The (010) surface plane of NiTeO$_4$ (P2$_1$/c) was studied in r2SCAN meta-GGA, where its specific surface energy equals 1.14 J m⁻². Within r2SCAN meta-GGA, Mg$_6$HfO$_8$ (Fm$\bar{3}$m) is found to have a r2SCAN high-frequency relative permittivity of 3.15. Within r2SCAN meta-GGA, Sr$_5$InAl$_5$ (P$\bar{6}$m2) is found to have an E$_{form}$ of the lowest-energy stoichiometric antisite pair of 0.51 eV. Within r2SCAN+D3, the (001) surface plane of Cs$_2$TeO$_4$ (Pnma) is found to have a depth of the valence band maximum below the vacuum level in semilocal DFT of 5.83 eV and a CBM depth below vacuum (semi-local functional) of 2.04 eV. Within r2SCAN meta-GGA, the (010) surface plane of ordered Hf$_{0.75}$Ti$_{0.25}$V$_2$ (Cm) is found to have a specific surface energy of 2.08 J m⁻². The (110) surface of ZrTi2O6 (Pbcn) was studied in r2SCAN meta-GGA, where its specific surface energy equals 1.12 J m⁻². Within r2SCAN meta-GGA, Ni$_4$Al (I4/m) is found to have a D$_{calc}$ of 7.96 g/cm3, an energy above the lowest-energy combination of other phases of 49 meV per atom, a cohesive energy of the solid of 4.73 eV/atom and an electronic density of states at the Fermi level N(E$_F$) of 0.87 per eV per atom. LaAu$_2$In$_4$ (Pnma) was studied in BEEF-vdW, where its heat of formation equals -0.42 eV/atom. Within the study of adsorption in BEEF-vdW (on RPBE's structures), the (100) surface of Au6CdIn (Amm2) (slab: large) is found to have a σ$_{BEEF}$-vdW(ΔE$_{ads}$(H)) of 0.15 eV, a σ$_{BEEF}$-vdW(ΔE$_{ads}$(O)) of 0.28 eV and a σ$_{BEEF}$-vdW(ΔE$_{ads}$(H) − ΔE$_{ads}$(O)) of 0.25 eV. Within r2SCAN meta-GGA, NaYIrO4 (Amm2) is found to have a bulk modulus B$_0$ of 132 GPa. Within r2SCAN meta-GGA, Cu$_{17}$Ag$_{23}$ (P1) is found to have a calculated band-gap energy of 0.00 eV. Within r2SCAN meta-GGA, the (001) surface plane of Th$_2$FeAl$_4$Ge$_2$ (I4/mmm) is found to have a specific surface energy of 0.98 J m⁻². Within r2SCAN, against HSE06's band edges, interstitial As in Sn3GeO8 (Immm) is found to have a distance of the deepest charge transition level from the closer band edge of 0.94 eV. The (010) surface plane of Ga$_5$As$_3$Te$_3$ (Cm) (slab: large) was studied in the study of adsorption in HSE06+D4 (starting from r2SCAN's structures), where its E$_{ads}$ of CO (HSE06+D4) equals -0.35 eV. Tl$_2$NpF$_6$ (C2/c) was studied in r2SCAN meta-GGA, where its D$_{calc}$ equals 8.07 g/cm3, its energy above the lowest-energy combination of other phases equals -11 meV per atom and its cohesive energy of the solid equals 4.65 eV/atom. Within r2SCAN, with faces that a learned potential relaxed and DFT didn't, pseudowollastonite-type SrSiO$_3$ is found to have an E$_f$ (5 nm NP, from slabs relaxed by MLIP, not DFT) of -3.154 eV/atom. Tl$_2$B$_2$Se$_7$ (C2/c) was studied in the study of doping limits (r2SCAN, against HSE06's band edges), where its p-type dopability limit above the valence band edge equals -0.01 eV. Hg$_2$CdSeS$_2$ (Cm) was studied in r2SCAN meta-GGA, where its heat of formation equals -0.41 eV/atom. Within r2SCAN meta-GGA, LiTi$_2$Ir$_3$ (P4/mmm) (remark: the magnetic order is undecided) is found to have a net magnetization of 0.01 μB per atom. NaInSe$_2$ (I$\bar{4}$2d) was studied in r2SCAN+rVV10, where its net magnetization equals 0.00 μB per atom. The (011) surface plane of HfTa$_2$C$_2$ (Immm) was studied in r2SCAN meta-GGA, where its electron work function equals 3.91 eV. The (0001) surface of Ru3Os (P63/mmc) was studied in the study of adsorption in HSE06 (starting from r2SCAN's structures), where its ΔE$_{ads}$(CO) at the HSE06 level equals -2.131 eV. Within r2SCAN meta-GGA, Al in an interstitial position in Ni$_7$Pt$_3$ (Pmm2) is found to have a net cell magnetic moment change ΔM for one added Al atom of -0.71 μ_B. Ca$_7$Ag$_{16}$GaTe$_{16}$ (P$\bar{3}$m1) was studied in HSEsol, where its D$_{calc}$ equals 6.49 g/cm3 and its energy above the lowest-energy combination of other phases equals 26 meV per atom.